Computed values

* the gas-phase protolysis Sn(CH3)I3 + HI → SnI4 + CH4: ωB97M-V//ωB97X-D3(BJ) Eckart tunneling correction factor for the highest transition state at 100 °C 3.8, Eckart tunneling correction factor for the highest transition state at 200 °C 2.1, Eckart tunneling correction factor for the highest transition state at 300 °C 1.6, Eckart tunneling correction factor for the highest transition state at 400 °C 1.4
* the gas-phase ligand exchange WH2Cp2 + Al(N(CH3)2)3 → WH(N(CH3)2)Cp2 + AlH(N(CH3)2)2: ωB97M-V//ωB97X-D3(BJ) Eckart tunneling correction factor for the highest transition state at 100 °C 1.1, Eckart tunneling correction factor for the highest transition state at 200 °C 1, Eckart tunneling correction factor for the highest transition state at 300 °C 1, Eckart tunneling correction factor for the highest transition state at 400 °C 1
* protonolysis reaction VOCl3(g) + N2H4(g) → VO(NH2NH)Cl2(g) + HCl(g): ωB97M-V//ωB97X-D3(BJ) Eckart tunneling correction factor for the highest transition state at 100 °C 1, Eckart tunneling correction factor for the highest transition state at 200 °C 1, Eckart tunneling correction factor for the highest transition state at 300 °C 1, Eckart tunneling correction factor for the highest transition state at 400 °C 1
* protonolysis reaction W(CH3O)Cl5(g) + CH3OH(g) → W(CH3O)2Cl4(g) + HCl(g): ωB97M-V//ωB97X-D3(BJ) (ωB97X-V for some structures) Eckart tunneling correction factor for the highest transition state at 100 °C 1, Eckart tunneling correction factor for the highest transition state at 200 °C 1, Eckart tunneling correction factor for the highest transition state at 300 °C 1, Eckart tunneling correction factor for the highest transition state at 400 °C 1
* the gas-phase protolysis BCl(OH)2 + H2O → B(OH)3 + HCl: ωB97M-V//ωB97X-D3(BJ) Eckart tunneling correction factor for the highest transition state at 100 °C 1.2, Eckart tunneling correction factor for the highest transition state at 200 °C 1.1, Eckart tunneling correction factor for the highest transition state at 300 °C 1.1, Eckart tunneling correction factor for the highest transition state at 400 °C 1
* the gas-phase protolysis MoO2(OH)Cl + H2O → MoO2(OH)2 + HCl: ωB97M-V//ωB97X-D3(BJ) Eckart tunneling correction factor for the highest transition state at 100 °C 1.4, Eckart tunneling correction factor for the highest transition state at 200 °C 1.3, Eckart tunneling correction factor for the highest transition state at 300 °C 1.2, Eckart tunneling correction factor for the highest transition state at 400 °C 1.1
* the gas-phase ligand exchange Si(OCH3)4 + SiH3N(CH3)2 → Si(N(CH3)2)(OCH3)3 + SiH3OCH3: ωB97M-V//ωB97X-D3(BJ) Eckart tunneling correction factor for the highest transition state at 100 °C 1, Eckart tunneling correction factor for the highest transition state at 200 °C 1, Eckart tunneling correction factor for the highest transition state at 300 °C 1, Eckart tunneling correction factor for the highest transition state at 400 °C 1
* vapor-phase ligand metathesis of W(CH3)3Br2 with Al(CH3)3 giving W(CH3)4Br and Al(CH3)2Br: ωB97M-V//ωB97X-D3(BJ) Eckart tunneling correction factor for the highest transition state at 100 °C 1, Eckart tunneling correction factor for the highest transition state at 200 °C 1, Eckart tunneling correction factor for the highest transition state at 300 °C 1, Eckart tunneling correction factor for the highest transition state at 400 °C 1
* protonolysis reaction MoI4(g) + H2O2(g) → Mo(OOH)I3(g) + HI(g): ωB97M-V//ωB97X-D3(BJ) Eckart tunneling correction factor for the highest transition state at 100 °C 1.5, Eckart tunneling correction factor for the highest transition state at 200 °C 1.3, Eckart tunneling correction factor for the highest transition state at 300 °C 1.2, Eckart tunneling correction factor for the highest transition state at 400 °C 1.2
* protonolysis reaction NbHCl4(g) + H2(g) → NbH2Cl3(g) + HCl(g): ωB97M-V//ωB97X-D3(BJ) Eckart tunneling correction factor for the highest transition state at 100 °C 1.1, Eckart tunneling correction factor for the highest transition state at 200 °C 1.1, Eckart tunneling correction factor for the highest transition state at 300 °C 1.1, Eckart tunneling correction factor for the highest transition state at 400 °C 1
* gas-phase protolysis NbCp(CO)4 + HI → NbI(CO)4 + CpH: ωB97M-V//ωB97X-D3(BJ) Eckart tunneling correction factor for the highest transition state at 100 °C 1, Eckart tunneling correction factor for the highest transition state at 200 °C 1, Eckart tunneling correction factor for the highest transition state at 300 °C 1, Eckart tunneling correction factor for the highest transition state at 400 °C 1
* gas-phase protolysis MoCp2Cl2 + N2H4 → Mo(NH2NH)CpCl2 + CpH: ωB97M-V//ωB97X-D3(BJ) tunneling factor κ from the Eckart model at 100 °C for the triplet pathway's highest transition state 4, tunneling factor κ from the Eckart model at 200 °C for the triplet pathway's highest transition state 2.2, tunneling factor κ from the Eckart model at 300 °C for the triplet pathway's highest transition state 1.7, tunneling factor κ from the Eckart model at 400 °C for the triplet pathway's highest transition state 1.5